Simulation summary

Calculations on ordered Mg<sub>0.75</sub>Zn<sub>0.25</sub>O (Pmm2, #25) (at 4 GPa) with DFT-r2SCAN yield a lattice parameter a of 3.451 Å, a b-axis lattice constant of 4.184 Å, a lattice constant c of 5.964 Å, a density of 3.901 g cm⁻³, an average distance from each atom to its closest neighbor of 1.985 Å and a shortest Mg–neighbor distance in the first coordination shell of 1.975 Å.

Calculations on ordered BaSe<sub>0.5</sub>Te<sub>0.5</sub> (R-3m, #166) with DFT-HSE06 yield a calculated band gap of 2.4 eV.